{"compound": "rhombohedral KNO3", "space_group": "R-3c", "method": "r2SCAN+rVV10", "net spin moment [μB per atom]": 0.00}
{"compound": "tetragonal Pt2FeAl", "space_group": "I4/mmm", "method": "r2SCAN", "calculated density [g/cm3]": 13.95, "energy relative to competing phases [meV atom⁻¹]": 38, "cohesive energy [eV per atom]": 5.58, "total density of states (TDOS) at E_F [per eV per atom]": 0.31}
{"compound": "hexagonal Ca3Te2Se", "space_group": "P63/mmc", "method": "r2SCAN+rVV10", "volume per atom [Å³/atom]": 30.0}
{"compound": "La2Ni2Se", "space_group": "P63/mmc", "system": "(20-23) surface", "method": "r2SCAN", "remark": "perhaps lowered by a distortion", "surface formation energy [J/m2]": 1.04}
{"compound": "monoclinic LiCa2IBr2ClF", "space_group": "P21/m", "method": "r2SCAN+rVV10", "E_form [eV per atom]": -2.45}
{"compound": "tetragonal LiReO2F4", "space_group": "P-421m", "system": "(112) face", "method": "r2SCAN+rVV10", "surface formation energy [J/m2]": 0.26}
{"compound": "tetragonal LiYSi", "space_group": "P4/nmm", "method": "vdW-DF-cx", "net spin moment [μB per atom]": 0.00}
{"compound": "Th2Rh12As7", "space_group": "P-3", "method": "r2SCAN", "calculated density [g/cm3]": 10.89, "energy relative to competing phases [meV atom⁻¹]": 6, "cohesive energy [eV per atom]": 5.39, "total density of states (TDOS) at E_F [per eV per atom]": 0.65}
{"compound": "trigonal NaBa4C12H8", "space_group": "P3m1", "method": "r2SCAN+rVV10", "E_form [eV per atom]": -0.30}
{"compound": "monoclinic BaPbS4", "space_group": "C2", "method": "r2SCAN", "net spin moment [μB per atom]": 0.00}
{"compound": "orthorhombic Na7O2(PO4)", "space_group": "Pna21", "method": "r2SCAN", "bulk modulus K [GPa]": 50}
{"compound": "trigonal Ba2MgCl6", "space_group": "P-3", "system": "ion: Mg, by: vacancy, directions: 1", "method": "a search for hops corrected in HSE06 (with a learned potential, which alone relaxed some or all structures)", "activation energy for magnesium migration by the vacancy mechanism along the most favourable path, calculated with HSE06 [eV]": 0.85}